{"formula": "CaMgPd", "sg": "Pnma", "xc": "r2SCAN", "orbital-resolved DOS at EF for Ca 3d (eV⁻¹ per Ca atom)": 0.35, "orbital-resolved DOS at EF for Pd 4d (eV⁻¹ per Pd atom)": 0.089}
{"formula": "Sc4GaBiO", "sg": "Cmcm", "xc": "r2SCAN", "orbital-resolved DOS at EF for Sc 3d (eV⁻¹ per Sc atom)": 0.84, "orbital-resolved DOS at EF for Ga 4s (eV⁻¹ per Ga atom)": 0.006, "orbital-resolved DOS at EF for Ga 4p (eV⁻¹ per Ga atom)": 0.27, "orbital-resolved DOS at EF for Bi 6s (eV⁻¹ per Bi atom)": 0.005, "orbital-resolved DOS at EF for Bi 6p (eV⁻¹ per Bi atom)": 0.096, "orbital-resolved DOS at EF for O 2p (eV⁻¹ per O atom)": 0.045}
{"formula": "Sr₃Pt₃Sn", "sg": "Cmcm, No. 63", "xc": "r2SCAN", "bulk resistivity times mean free path along the axis where the product is largest [×10⁻¹⁶ Ω m²]": 47.2}
{"formula": "Co2Rh", "sg": "C2/m", "xc": "r2SCAN", "C11 [GPa]": 318, "C12 [GPa]": 137, "C13 [GPa]": 176, "C22 [GPa]": 258, "C23 [GPa]": 200, "C33 [GPa]": 330}